- InGa5AlSb7 (Cm), neutral vacancy on the Sb sublattice (site 4 of 7), 28-atom cell: r²SCAN mean radial displacement of the defect's first coordination shell (positive outward) -0.184 Å, largest atomic shift in the host crystal 0.724 Å
- CsNiC2N2Cl (I4/mmm), neutral vacancy on the Cs sublattice, 28-atom cell: r²SCAN mean radial displacement of the defect's first coordination shell (positive outward) -0.061 Å, largest atomic shift in the host crystal 0.240 Å
- ordered W0.75Mo0.25Ru3 (Pmm2), neutral vacancy on the Ru sublattice (site 2 of 8), 32-atom cell: r²SCAN mean radial displacement of the defect's first coordination shell (positive outward) -0.019 Å, largest atomic shift in the host crystal 0.049 Å
- AgCu2Al (P4mm), neutral Ag-on-Cu antisite (8-fold site), 32-atom cell: r²SCAN mean radial displacement of the defect's first coordination shell (positive outward) 0.088 Å, largest atomic shift in the host crystal 0.118 Å